Calculations on the neutral V_K defect (site 2 of 2) in CoK3N6O12 [Fm-3] (supercell size: 44 atoms, reference: pure elements) with HSE06 (remark: doubtful: it includes the strain energy of another functional's geometry) yield an E_f of 5.72 eV.
With PET-OMat-S (machine-learned potential), we obtain for the neutral V_Au defect (next to 4 Ag and 8 Au) in Ag2Au3 [I4/mmm] (25-atom cell, Ag-rich growth conditions) an E_f of 0.50 eV.